DFT results

We ran r2SCAN on a Ga atom (neighbours O at 1.85, 1.87 and 1.87 Å; nearest metal Ga at 2.66 Å; 1.19 Å from the defect) with the most spin in its sphere at an O vacancy holding one H (charge 0; as H on metal; the missing O was bonded to 3 Ga; nearest metals Ga at 1.2 Å, Ga at 1.8 Å, Ga at 2.5 Å, Ga at 3.1 Å and Ga at 3.2 Å) in a-Ga₂O₃ (remark: not checked against measurements; a learned potential made the glass; this method's Ga and In couplings were 30 to 70% too small in two measured radicals; the isotropic part lacks core polarization; this form is never the stable one in HSE06) and found that its ⁶⁹Ga Fermi-contact hyperfine constant is 2298 MHz, its smallest-magnitude principal component of the ⁶⁹Ga HFC tensor is 2216 MHz, its ⁶⁹Ga HFC tensor principal value of intermediate magnitude is 2218 MHz and its principal ⁶⁹Ga HFCC (largest in magnitude) is 2460 MHz. When a Ga atom (neighbours O at 1.82, 1.85, 1.86 and 1.91 Å; nearest metal In at 3.04 Å; 2.4 Å from the defect) at interstitial H (charge 0; as H on metal; nearest metals Zn at 1.7 Å, Ga at 2.4 Å, Zn at 2.5 Å, Ga at 2.8 Å and In at 3.0 Å) in amorphous InGaZnO₄ generated with a cooling rate of 270 K/ps is calculated with LAK on r2SCAN geometries (remark: a learned potential made the glass; the structure isn't a minimum in HSE06; the isotropic part lacks core polarization; this form is never the stable one in HSE06), the ⁶⁹Ga Fermi-contact hyperfine constant is -47.4 MHz, the smallest-magnitude principal component of the ⁶⁹Ga HFC tensor is -45.4 MHz, the ⁶⁹Ga HFC tensor principal value of intermediate magnitude is -48.0 MHz and the principal ⁶⁹Ga HFCC (largest in magnitude) is -48.7 MHz.